orthorhombic BaSm$_{2}$O$_{4}$ (Pnma, #62) was studied in r²SCAN+rVV10, where its formation energy per atom equals -3.54 eV/atom. trigonal AgTaSi$_{2}$Se$_{6}$ (P$\bar{3}$1c, #163) was studied in r²SCAN+rVV10, where its formation energy per atom equals -0.48 eV/atom. Within DFT-r2SCAN, BaBeTiO4 (P-3) is found to have a formation energy per atom of -3.21 eV/atom. NdPd6Pb intermetallic (P4/mmm) was studied in DFT-r2SCAN, where its formation energy per atom equals -0.56 eV/atom. Within DFT-r2SCAN, orthorhombic Ta$_{2}$NbPN (Cmcm, #63) is found to have a formation energy per atom of -0.95 eV/atom. Within DFT-PBE, Li13Sn5 (P-3m1) is found to have a formation energy per atom of -0.41 eV/atom. Within r²SCAN+U+rVV10, orthorhombic K$_{2}$CrCl$_{4}$ (potassium tetrachlorochromate(II)) (Cmce, #64) is found to have a formation energy per atom of -1.87 eV/atom. As measured, K2CrCl4 (phase not stated) has a formation enthalpy of -303.6 kcal/mol. rhombohedral Nb$_{2}$Ru$_{3}$AlAs (R3m, #160) (no spin) was studied in DFT-r2SCAN, where its formation energy per atom equals -0.56 eV/atom. rhombohedral CrSbO$_{3}$ (R3m, #160) was studied in r²SCAN+U, where its formation energy per atom equals -1.81 eV/atom. monoclinic MnScF$_{6}$ (C2/m, #12) was studied in DFT-r2SCAN, where its formation energy per atom equals -3.51 eV/atom. cubic IrGe$_{3}$ (Im$\bar{3}$, #204) was studied in DFT-r2SCAN, where its formation energy per atom equals 0.07 eV/atom. Within r²SCAN+rVV10, tetragonal SrCrF$_{4}$ (I4/mcm, #140) is found to have a formation energy per atom of -3.52 eV/atom. Within DFT-r2SCAN, rhombohedral Ti$_{2}$B$_{2}$C (R$\bar{3}$m, #166) is found to have a formation energy per atom of -1.05 eV/atom. Within DFT-r2SCAN, orthorhombic MnVSe$_{2}$ (Pnnm, #58) is found to have a formation energy per atom of -0.98 eV/atom. Within DFT-PBE, tetragonal KF$_{2}$ (P4/mmm, #123) is found to have a formation energy per atom of -1.85 eV/atom. Within r²SCAN+rVV10, monoclinic CsLuCl$_{4}$ (P2/c, #13) is found to have a formation energy per atom of -2.54 eV/atom. Within r²SCAN+rVV10, trigonal CuSbCl (P$\bar{3}$m1, #164) is found to have a formation energy per atom of -0.39 eV/atom. Within DFT-r2SCAN, orthorhombic LiCa$_{2}$CoN$_{2}$ (Pmmm, #47) is found to have a formation energy per atom of -0.74 eV/atom. SrZnH4 (P21/m) was studied in DFT-PBEsol, where its formation energy per atom equals -0.34 eV/atom. trigonal SnP$_{2}$Se$_{6}$ (P$\bar{3}$1c, #163) was studied in r²SCAN+rVV10, where its formation energy per atom equals -0.23 eV/atom. rhombohedral Li$_{2}$ZrPd$_{2}$As$_{2}$ (R$\bar{3}$m, #166) was studied in DFT-r2SCAN, where its formation energy per atom equals -0.81 eV/atom. Within DFT-HSE06, cubic SrReO$_{3}$ (Pm$\bar{3}$m, #221) is found to have a formation energy per atom of -2.14 eV/atom. Within r²SCAN+rVV10, rhombohedral Rb$_{3}$W$_{2}$I$_{9}$ (R3m, #160) is found to have a formation energy per atom of -0.78 eV/atom. (C2H8N)2(Br2)Br2 (P-1) was studied in r²SCAN+D4, where its formation energy per atom equals -0.29 eV/atom. Within DFT-r2SCAN, orthorhombic Pb$_{2}$SnS$_{4}$ (Pbam, #55) is found to have a formation energy per atom of -0.59 eV/atom. orthorhombic GdBiThO$_{2}$ (Cmce, #64) was studied in DFT-r2SCAN, where its formation energy per atom equals -2.92 eV/atom. Within DFT-r2SCAN, Li4SbS2Br3 (P21/m) is found to have a formation energy per atom of -1.33 eV/atom. Mn6CuSb6 (P-62m) was studied in DFT-r2SCAN, where its formation energy per atom equals -0.17 eV/atom. BaRuP (P213) was studied in r²SCAN+rVV10, where its formation energy per atom equals -0.73 eV/atom. Within DFT-r2SCAN, cubic Fe$_{11}$Co$_{3}$Pd$_{2}$ (Pm$\bar{3}$m, #221) is found to have a formation energy per atom of -0.06 eV/atom. tetragonal K$_{4}$Tl$_{2}$SCl$_{4}$ (P4/mnc, #128) was studied in r²SCAN+rVV10, where its formation energy per atom equals -1.66 eV/atom. hexagonal LaPtSb (P6$_{3}$mc, #186) was studied in DFT-r2SCAN, where its formation energy per atom equals -1.34 eV/atom.